r²SCAN gives NaAgAu2Se2 (C2/m) a formation energy from the elements of -0.38 eV per atom.

PET-MAD-S 1.6+D3(BJ) (machine-learned potential) predicts that tetragonal CsF3Li2 (No. 139) has a formation energy from the elements of -3.08 eV per atom.

MACE-MPA-0 (machine-learned potential) gives tetragonal Cu2LaMg2 (No. 139) a volume per atom of 21.5 A^3/atom.

r²SCAN predicts that trigonal AlGe2InSr (No. 156) has a formation energy from the elements of -0.42 eV per atom.

r2SCAN+D3(BJ) gives Sb4SSe3Te2 (R3m) a theoretical minimum direct energy gap of 0.486 eV.

GGA-PBEsol gives HfSnO4 (C2/c) (-0.75% biaxial strain in the (100) plane) a lowest q = 0 optical phonon frequency ν_opt (minus sign if imaginary) of 117.0 cm-1, an ε_∞ (isotropic average) of 5.019 and a n_avg (long-wavelength limit, mean over directions) of 2.240.

rVV10 gives ZrOHI (R-3m) (at 2 GPa) a volume per atom of 15.8 A^3/atom.

GGA-PBEsol predicts that monoclinic CdHgSe2Te2Zn2 (No. 8) has a formation energy from the elements of -0.40 eV per atom.